Within r2SCAN, Y2CuGeBi in P63/mmc is found to have a cell length a of 4.267 Å and a c of 15.10 Å.
Within PBEsol, Ir2BiSbSe2 in P21 is found to have a volume of 20.3 Å³ per atom.
Within DD-r²SCANH, a Cl-for-Br substitution (Cl_Br) in CsO3Br in R3m (1 in 9) is found to have a calculated width of the largest electronic gap close to E_F of 8.296 eV and a calculated HOMO-LUMO energy gap ΔE_HL of 8.296 eV.
The (110) surface of K3CrH6 in Fm-3m (8.9 Å film) was studied in HSE06, where its magnetic moment equals 0.30 Bohr magnetons per atom.
Within PBEsol, a Mn-for-Sb substitution (Mn_Sb) in Ag2SnSbTe4 in P2/m (1 in 4) is found to have a substitutional energy of 0.50 eV.
Within PBEsol+DMFT, CoCu6Al in R-3m is found to have a calculated E_g of 0.00 eV.
Within SOGGA, a neutral B interstitial in Mg4Pt5Cu in P4/mmm (40-atom cell, from the pure elements) (remark: doubtful: it includes the strain energy of another functional's geometry) is found to have a defect formation energy of 0.75 eV.
Within r2SCAN, the (10-11) surface of hexagonal close-packed Ru (8.2 Å film) is found to have a workfunction of 4.96 eV. Experiment gives Ru (hexagonal close packed, P63/mmc) a work function of 4.71 eV.
Within mBEEF, the (110) surface of La2CoAg in P21/m (10.3 Å film) is found to have a D(E) averaged from about 0.2 eV below to about 0.2 eV above E_F of 0.742 states/eV per atom.
Ag substituting for Au in Mg2YAu2 in I4/mmm (1 in 10) was studied in r2SCAN, where its cell length a equals 4.100 Å, its c equals 12.73 Å, its ⟨d⟩ from the doped site to its 5 NNs equals 2.761 Å and its volumetric strain based on volume per atom equals 0.366 %.
A (10-11) slab of AuAg4 (about 10 Å thick ({733} on the underlying cubic axes), with Cu for the outermost Ag) was studied in r2SCAN, where its D(E) averaged from about 0.2 eV below to about 0.2 eV above E_F equals 0.244 states/eV per atom.
Within HSE12s, a neutral Fe-on-Pd antisite defect (Fe_Pd) (site 4 of 5) in NbFePd14 in P4/mmm (32-atom cell) (remark: doubtful: the cells may be in different spin or electronic states, so their differences needn't come from the stated change) is found to have a D(E) averaged from about 0.4 eV below to about 0.4 eV above E_F of 0.452 states/eV per atom, a spin polarization near the Fermi level of -19.71 %, a cell spin magnetic moment of 13.33 Bohr magnetons and a maximum local spin moment of 3.765 Bohr magnetons.
A neutral Ar interstitial in Y5Ru2Au in Fmmm (32-atom cell, from the pure elements) was studied in SevenNet-0 (machine-learned potential), where its defect formation energy equals 1.77 eV.
Within HSE06, CaAu5Ga2 in Immm is found to have a calculated E_g of 0.00 eV.
Ta4Mo2C5 in C2 was studied in HSE06, where its D(E) averaged from about 0.4 eV below to about 0.4 eV above E_F equals 0.318 states/eV per atom.
Within HSE06, a Se-for-C substitution (Se_C) (6-fold site) in Al6C3N2 in R-3m (1 in 12) (remark: doubtful) is found to have a cell spin magnetic moment of 0.000 Bohr magnetons.
The (100) surface of Hf2N2O in C2/m (17.7 Å film) was studied in r2SCAN, where its conduction band minimum below the vacuum level equals 2.61 eV.
The (100) surface of EuC2 in I4/mmm (3.8 Å film) was studied in r2SCAN (remark: doubtful), where its workfunction equals 3.51 eV.
Within BEEF-vdW, the (101) surface of Sc5AuAl4 in P4/mmm (9.9 Å film) (remark: doubtful: it includes the strain energy of another functional's geometry) is found to have an E_surf of 1.56 J/m2.
Within GAM, Sc5PBi4 in Immm is found to have a D(E) averaged from about 0.4 eV below to about 0.4 eV above E_F of 0.321 states/eV per atom.
Within HSE06, KNa2VSe4 in I-42m is found to have a volume of 29.9 Å³ per atom.
WFeIr2 in I4/mmm was studied in LDA+SOC, where its D(E) averaged from about 0.2 eV below to about 0.2 eV above E_F equals 0.893 states/eV per atom, its maximum local spin moment equals 1.718 Bohr magnetons and its maximum absolute m_orb over all atomic sites equals 0.124 Bohr magnetons.
Be substituting for Sn in Ta3Sn in Pm-3n (12.5% Be) was studied in TASK (remark: doubtful: the average over energy may be far from the value at the Fermi level itself, and can even change the other way), where its D(E) averaged from about 0.4 eV below to about 0.4 eV above E_F equals 0.896 states/eV per atom.
Mg2LaAu4Zn in R-3m was studied in HSE06, where its calculated E_g equals 0.00 eV.